Computed values

A surface N atom (bonded to 3 H and Si; donating an H bond to I, donating an H bond to N; level with the adsorbate-free surface's top heavy atom) beside reacted HI (split into I (with no bond to the surface) and H (on N)) on β-Si3N4(0001) with 6.0 NH2 and 6.0 NH per nm² (coverage 0.67 per nm²) was studied in r2SCAN on r2SCAN+rVV10 geometries (remark: other products may be lower), where its Bader charge of N (ground state) equals -1.55 e and its Bader charge of N (with the core hole, counting its charge) equals -1.44 e.